Calculated properties

Compound & Symmetry & Method & E$_{form}$ [eV per atom] \\
\hline
MnSnO$_{4}$ & P2$_{1}$/c, No. 14 & r²SCAN+U & -1.86 \\